At the Boltzmann transport at a constant relaxation time (r2SCAN's bands fitted to HSE06's, with spin-orbit coupling) level, tetragonal AgB2CuSe4 (I-4) (temperature: 900, bands: hse06, doping: 19) shows a CRTA Seebeck coefficient α at nh = 10¹⁹ cm⁻³ and T = 900 K of 569 μV K⁻¹, a m*_cond (10¹⁹ holes/cm³, 900 K) of 1.07 m_0, a Nv*K* (p-type, 10¹⁹ cm⁻³, 900 K) of 4.2, a p-type power factor maximised over carrier concentration at 900 K for a 10 fs scattering time of 84.6 μW/(cm K²), a p-type PF_max (best axis, 900 K, τ = 10 fs) of 101.3 μW/(cm K²) and a thermoelectric power factor (PF) anisotropy ratio, best/worst axis, with hole doping optimised for the best axis (T = 900 K) of 2.0.